strontium palladium oxide Sr$_{3}$Pd$_{2}$O$_{5}$ (Immm) / DFT (r2SCAN) / E$_{form}$ -2.10 eV per atom
BeZnGe$_{2}$As$_{4}$ (I-42m), point defect Li$_{i}$ / a hydrogen-like model (on r2SCAN's band mass) (remark: a hydrogen-like estimate) / donor ionisation energy (E$_{C}$ − E$_{D}$) 0.01 eV / deepest defect level measured from the nearest band edge 0.01 eV
CaHfN2 (R-3m) / a search for surface states (r2SCAN) / computed energy depth to which empty surface states extend into the bandgap 0.00 eV / computed extent of occupied surface states into the band gap 0.06 eV / computed total in-gap energy width of surface states 0.06 eV
ZnIn2GeO6 (R3) / an optimally tuned hybrid (PBE-based) / tuned short-range Fock exchange fraction α 23.6 % / second central moment of the Wannier function used in the tuning procedure 1.17 Å²
Fe-Zn compound Fe$_{2}$Zn$_{3}$ (I4/mmm) / DFT (r2SCAN) / E$_{form}$ 0.02 eV per atom
strontium nickel germanide SrNi$_{2}$Ge (P6$_{3}$/mmc) / DFT (r2SCAN) / D$_{calc}$ 6.07 g cm⁻³ / signed distance to the hull of all other phases (positive above) -1 meV/atom / E$_{coh}$ per atom 4.15 eV per atom / D(E$_{F}$) 0.55 per eV per atom
molybdenum platinum arsenide Mo$_{2}$PtAs (C2/m), (110) surface plane, slab: large / RPBE / E$_{ad}$ of N using RPBE -0.39 eV / E$_{ad}$ of O using RPBE -0.72 eV / RPBE adsorption energy difference E$_{ads}$(N) − E$_{ads}$(O) 0.326 eV
tantalum iron germanide TaFeGe (Pnma), (013) surface plane, spin-unpolarized / DFT-PBEsol / specific surface energy 2.42 J m⁻²
tungsten boride W$_{2}$B (I4/mcm) / r2SCAN, with faces that a learned potential relaxed and DFT didn't / 5 nm particle formation energy from slabs optimized with a machine learning potential rather than DFT 0.096 eV per atom
KLi$_{2}$BN$_{2}$ (I4/mmm) / hybrid DFT (HSE06) / computed band gap 4.43 eV
Nowotny–Juza LiZnAs / hybrid DFT (HSE06) / net spin moment 0.00 μB per atom
cerium hafnium oxide CeHf$_{7}$O$_{16}$ (P-1), (11-3) surface plane / DFT (r2SCAN) / ionization potential 6.72 eV